Calculated properties

With rev-vdW-DF2, we obtain for the bond scission of adsorbed BF<sub>3</sub> that gives BF<sub>2</sub>* and F* on platinum (111) (remark: this method missed its lab check) an E<sub>a</sub> from the adsorbed reactant of 1.40 eV and a saddle-point energy with respect to the gaseous reactant of 1.19 eV. Calculations on the reaction NiCp(NO)* → Ni(cyclo[CCHCHCHCH])(NO)* + H* on Ni/Si-terminated NiSi(111) precovered with 1.9 (Cp) per nm² (1.54 nm² cell) with rev-vdW-DF2 (remark: this method missed its lab check on clean surfaces' barriers) yield an E<sub>a</sub> from the adsorbed reactant of 1.42 eV and a saddle-point energy with respect to the gaseous reactant of -1.20 eV.